Computed values

r2SCAN + SOC run on Ta2Mo2O11 in R-3m finished: r2SCAN+SOC band gap = 2.98 eV
r2SCAN+rVV10 run on ordered PbI0.75Br1.25 in #156 finished: E_f = -0.91 eV/atom